| compound | space group | case | functional | remark | result |
|---|---|---|---|---|---|
| Pt | Fm-3m | -3.6% uniaxial strain along [001], other dimensions held | LDA | - | density of states within about 0.2 eV of the Fermi level 1.734 states/eV per atom; mean Fermi velocity 4.405 10⁵ m/s |
| TiV2Mn | Fm-3m | - | HSE06 | - | density of states within about 0.2 eV of the Fermi level 1.147 states/eV per atom; mean Fermi velocity 4.212 10⁵ m/s |
| HfPdSb | P-62m, hexagonal | biaxially strained by +0.5% in the (0001) plane | PBEsol | - | density of states within about 0.2 eV of the Fermi level 0.744 states/eV per atom; energy relative to the unstrained cell 0.336 meV/atom; mean in-plane stress, positive in tension 0.741 GPa |
| Cu2HgSnSTe3 | Cm, monoclinic | ε_[010] = +1%, uniaxial | LDA | - | density of states within about 0.2 eV of the Fermi level 0.067 states/eV per atom |
| ZrTi2C3 | Immm | - | PBEsol | - | density of states within about 0.2 eV of the Fermi level 0.153 states/eV per atom |
| Co4PtPd2Ni3 | P4mm | at 15 GPa | HSE06 | doubtful: the run may have ended in a false, metastable or unconverged electronic or spin state | density of states within about 0.2 eV of the Fermi level 0.493 states/eV per atom; spin polarisation near the Fermi level -54.14 %; largest spin moment on one atom 2.185 μB |
| TiFe4Ir | F-43m, cubic | - | PBEsol | - | density of states within about 0.2 eV of the Fermi level 1.211 states/eV per atom; spin polarisation near the Fermi level -13.33 %; shear modulus (Hill average) 112.4 GPa; Young's modulus (Hill average) 288.1 GPa; elastic constant C11 334.3 GPa; elastic constant C12 162.4 GPa |
| PbSe | Pm-3m | - | WC | - | density of states within about 0.2 eV of the Fermi level 0.491 states/eV per atom; mean Fermi velocity 5.311 10⁵ m/s |